Simulation summary

Task: estimate the MACE-MPA-0 (machine-learned potential) result for Na₃LiSe₂ (P-4m2).
Answer: elastic stiffness c44 12.76 GPa, Poisson's ratio (Hill) 0.269, longitudinal sound velocity vl (polycrystalline) 4.238 km s⁻¹, speed of sound (shear waves, polycrystal) 2.383 km s⁻¹ and ΘD (elastic) 270.1 K

Q: What does SevenNet-0 (machine-learned potential) give for TiAgZn (P-6m2)?
A: The elastic stiffness c44 is 22.93 GPa, the Poisson's ratio (Hill) is 0.399, the longitudinal sound velocity vl (polycrystalline) is 4.269 km s⁻¹, the speed of sound (shear waves, polycrystal) is 1.752 km s⁻¹ and the ΘD (elastic) is 231.7 K.

Q: What does PET-OMat-S (machine-learned potential) give for InGa3Al4Sb8 (R3m)?
A: The elastic stiffness c44 is 23.68 GPa, the Poisson's ratio (Hill) is 0.255, the Vickers hardness (empirical model) is 3.979 GPa, the longitudinal sound velocity vl (polycrystalline) is 4.118 km s⁻¹, the speed of sound (shear waves, polycrystal) is 2.362 km s⁻¹ and the ΘD (elastic) is 249.0 K.

Task: estimate the MACE-MPA-0 (machine-learned potential) result for KTlGe₂Br₆ (R3).
Answer: elastic stiffness c44 5.43 GPa, Poisson's ratio (Hill) 0.289, longitudinal sound velocity vl (polycrystalline) 1.705 km s⁻¹, speed of sound (shear waves, polycrystal) 0.928 km s⁻¹ and ΘD (elastic) 91.11 K

Task: estimate the MACE-MPA-0 (machine-learned potential) result for Ti₃N (R-3c).
Answer: elastic stiffness c44 68.88 GPa, Poisson's ratio (Hill) 0.299, longitudinal sound velocity vl (polycrystalline) 6.925 km s⁻¹, speed of sound (shear waves, polycrystal) 3.705 km s⁻¹ and ΘD (elastic) 513.4 K

Q: What does MACE-MPA-0 (machine-learned potential) give for Ti₃Co₂Ga₃ (P-62m)?
A: The elastic stiffness c44 is 77.37 GPa, the Poisson's ratio (Hill) is 0.299, the longitudinal sound velocity vl (polycrystalline) is 5.843 km s⁻¹, the speed of sound (shear waves, polycrystal) is 3.129 km s⁻¹ and the ΘD (elastic) is 429.0 K.

Q: What does PET-OMAD-S (machine-learned potential) give for KLiTe (P6₃/mmc)?
A: The elastic stiffness c44 is 13.31 GPa, the Poisson's ratio (Hill) is 0.193, the longitudinal sound velocity vl (polycrystalline) is 3.265 km s⁻¹, the speed of sound (shear waves, polycrystal) is 2.014 km s⁻¹ and the ΘD (elastic) is 212.3 K.

Task: estimate the PET-OMAD-S (machine-learned potential) result for Mg₃Rh₂Cu (P4/mmm).
Answer: elastic stiffness c44 66.27 GPa, Poisson's ratio (Hill) 0.276, longitudinal sound velocity vl (polycrystalline) 5.186 km s⁻¹, speed of sound (shear waves, polycrystal) 2.884 km s⁻¹ and ΘD (elastic) 390.0 K

Q: What does MACE-MPA-0 (machine-learned potential) give for SrNiSeO6 (P312)?
A: The elastic stiffness c44 is 30.37 GPa, the Poisson's ratio (Hill) is 0.316, the longitudinal sound velocity vl (polycrystalline) is 5.876 km s⁻¹, the speed of sound (shear waves, polycrystal) is 3.048 km s⁻¹ and the ΘD (elastic) is 434.8 K.

Q: What does MACE-MPA-0 (machine-learned potential) give for SrCdSn₂O₆ (R3)?
A: The elastic stiffness c44 is 58.65 GPa, the Poisson's ratio (Hill) is 0.296, the longitudinal sound velocity vl (polycrystalline) is 5.719 km s⁻¹, the speed of sound (shear waves, polycrystal) is 3.077 km s⁻¹ and the ΘD (elastic) is 431.4 K.

Task: estimate the PET-OMat-S+D3(BJ) (machine-learned potential) result for ScIn₂N₃ (P-3m1).
Answer: elastic stiffness c44 90.60 GPa, Poisson's ratio (Hill) 0.260, longitudinal sound velocity vl (polycrystalline) 6.681 km s⁻¹, speed of sound (shear waves, polycrystal) 3.807 km s⁻¹ and ΘD (elastic) 547.0 K

Q: What does SevenNet-0 (machine-learned potential) give for AgFe₂IO₆ (R3)?
A: The elastic stiffness c44 is 12.96 GPa, the Poisson's ratio (Hill) is 0.351, the longitudinal sound velocity vl (polycrystalline) is 4.262 km s⁻¹, the speed of sound (shear waves, polycrystal) is 2.040 km s⁻¹ and the ΘD (elastic) is 293.2 K.

Q: What does MACE-MPA-0 (machine-learned potential) give for Ta₂CuAl₃ (R-3m)?
A: The elastic stiffness c44 is 95.95 GPa, the Poisson's ratio (Hill) is 0.261, the longitudinal sound velocity vl (polycrystalline) is 5.809 km s⁻¹, the speed of sound (shear waves, polycrystal) is 3.302 km s⁻¹ and the ΘD (elastic) is 443.1 K.

Task: estimate the PBEsol+D3 result for Cs₃SeO₄H (P-43m).
Answer: elastic stiffness c44 12.05 GPa, Poisson's ratio (Hill) 0.301, longitudinal sound velocity vl (polycrystalline) 3.145 km s⁻¹, speed of sound (shear waves, polycrystal) 1.678 km s⁻¹ and ΘD (elastic) 193.4 K

Q: What does DFT-PBEsol give for LiCdSb (P63mc)?
A: The elastic stiffness c44 is 14.99 GPa, the Poisson's ratio (Hill) is 0.328, the longitudinal sound velocity vl (polycrystalline) is 3.353 km s⁻¹, the speed of sound (shear waves, polycrystal) is 1.698 km s⁻¹ and the ΘD (elastic) is 197.6 K.

Task: estimate the DFT-PBEsol result for BeZnSn₂As₄ (I-42m).
Answer: elastic stiffness c44 48.30 GPa, Poisson's ratio (Hill) 0.259, longitudinal sound velocity vl (polycrystalline) 4.591 km s⁻¹, speed of sound (shear waves, polycrystal) 2.618 km s⁻¹ and ΘD (elastic) 302.8 K